DFT results

## monoclinic HfO2 (space group P21/c), Al on Hf's site next to interstitial H, charge -2
r2SCAN results
Bader charge of one O atom 4.1 Å from the defect center: -1.28 e
Bader charge of one Hf atom 4.2 Å from the defect center: 2.64 e

## alpha-quartz SiO2 (space group P3_221), C(Si)–K(i), charge state +1
r2SCAN results
Bader charge of one O atom 3.1 Å from the defect center: -1.62 e
Bader charge of one O atom 3.2 Å from the defect center: -1.61 e
Bader charge of one Si atom 3.5 Å from the defect center: 3.24 e
Bader charge of one Si atom 3.6 Å from the defect center: 3.24 e
O Bader charge (mean of 2 atoms, 3.8 Å from defect centre): -1.62 e
Bader charge of one Si atom 4.5 Å from the defect center: 3.23 e

## amorphous Al2O3 with a surface OH density of 7.2 nm⁻², O atom (bonded to H and S; donating an H bond to O) of intact adsorbed MeSO3H, at a coverage of 0.90/nm²
r²SCAN on r²SCAN+rVV10 geometries results
remark: one small patch, and a learned potential made the glass; the surface is metastable, as it has a lower form; at best metastable, as a reacted form is lower
Q_Bader of O (ground state): -1.33 e
QTAIM charge of O in the presence of the core hole, including the hole's charge: -0.75 e
adsorbate's uptake of Bader electrons in response to core ionisation (overstates the charge transfer): 0.12